First-principles data

[r2SCAN+rVV10] MgF2(110), ligand transfer F* + SOCl2 → Cl* + SOFCl, which hands Cl to a top Mg atom (originally bonded to 5 F), 1.58 nm² cell: Bader atomic charge of the reacting magnesium atom in the transition-state structure = 1.79 e, Bader atomic charge of the reacting fluorine atom in the transition-state structure = -0.74 e, Bader atomic charge of the reacting sulfur atom in the transition-state structure = 1.99 e, Bader atomic charge of the reacting chlorine atom in the transition-state structure = -0.77 e